First-principles data

At the r2SCAN+rVV10 level, PH3 adsorbed on Ru(0001), with a full layer of H in fcc hollows (coverage 0.99 per nm², intact) shows a shortest bond from adsorbate P to surface Ru of 2.29 Å and a largest change in P-H bond length on adsorption of -0.008 Å.